Simulation summary

RPBE-D3//r²SCAN+rVV10 predicts that RuO4 adsorbed on hydroxylated monoclinic HfO2(-111), with 2.3 terminal OH, 2.3 bridging OH and 2.3 H2O per nm² (molecular adsorption, coverage 0.76 nm⁻²) (remark: not checked against measurements; a bond of the surface opens) has an adsorption energy (negative if bound) of -0.23 eV. r2SCAN predicts that uncoated, contaminant-free fcc Rh(100) with an atomically flat surface (primitive 2D unit cell of the surface) (remark: not checked against measurements) has a fraction of electrons reflected into another band of 0.21. PBEsol ΔSCF on HSE06 geometries predicts that a Si atom (bonded to 3 O at 1.61 to 1.64 Å and 1 N at 1.78 Å; 0.6 Å into the amorphous Si4O5N2 from the interface) in a stack of Si4O5N2 on Si(001) (remark: atoms' shifts narrowly missed their lab check; one small model of the interface; the frozen core made Si's shifts 12% too large in test molecules; includes this model's interface dipole) has a core-level Si 2p binding-energy shift (relative to the mean line inside the Si) of 3.09 eV, an initial-state part of the Si 2p shift (relative to the mean line inside the Si) of 1.58 eV and a final-state (screening) part of the Si 2p shift (relative to the mean line inside the Si) of 1.51 eV. RPBE//rev-vdW-DF2 gives CH3CH* → CH3* + CH* on Si-terminated Mo3Si(110) (remark: not checked against measurements) a reaction energy (each species adsorbed separately) of -0.01 eV. scalar-relativistic PBE0 predicts that a single gas-phase pair of neutral P and Cd atoms (lowest-lying state found, measured from the free-atom dissociation limit) (remark: not checked against measurements) has an interaction energy (0.25 Å apart) of 7748.1 eV, an interaction energy (0.3 Å apart) of 5151.7 eV, an interaction energy (0.35 Å apart) of 3581.2 eV, an interaction energy (0.4 Å apart) of 2513.5 eV, an interaction energy (0.45 Å apart) of 1804.8 eV and an interaction energy (0.5 Å apart) of 1330.4 eV. rev-vdW-DF2//r²SCAN+rVV10 predicts that the reaction Si2H5* → SiH* + SiH4(g) (elimination from an adsorbed fragment; the group's SiH3 leaves with one of its own H atoms) at the two atoms of one dimer (Ge-Si2H5 and Ge-H) on otherwise H-passivated Ge(001)-2×1 surface (surface cell area 2.56 nm²) (remark: not checked against measurements) has a reaction energy (to the separated products) of 1.78 eV, a reaction energy (to the adsorbed products, before desorption) of 1.56 eV and a desorption energy of the gaseous product of 0.22 eV. HSE06 gives O vacancy in the vicinity of the a-In3GaZn2O8/a-HfO2 interface (z = 0.7 Å into a-In3GaZn2O8 (z = 0 at interface 2), bonding neighbors: 1 Hf, 3 In) (remark: one site in one model; not converged with the cell's size; a lower structure may be missing; this method missed its lab check) an effective correlation energy U (charge +1) of -0.87 eV. rev-vdW-DF2 gives the reaction CH2CHCH* → CHCHCH* + H* on Si-terminated CoSi2(111) (remark: not checked against measurements) a reaction energy (each species adsorbed separately) of 0.10 eV.